[RPBE ΔSCF on r2SCAN+rVV10 geometries] Mo(110), with half a layer of O in threefold hollows (2×1), surface Mo atom (bonded to O and 10 Mo, and to C of the adsorbate; 1.1 Å below the adsorbate-free surface's top heavy atom) beside intact adsorbed MeCHO, coverage 0.89 per nm²: Mo 3d5/2 binding energy (referenced to the Fermi level, calibrated to one measured line) = 228.11 eV, Mo 3d5/2 binding energy shift relative to the substrate peak = 0.21 eV